Computed values

At the DFT (LDA) level, Li₈TeS₃ (#221) shows a calculated widest band gap in the vicinity of the Fermi level of 3.038 eV and a calculated energy separation between the highest filled and lowest empty states of 3.038 eV.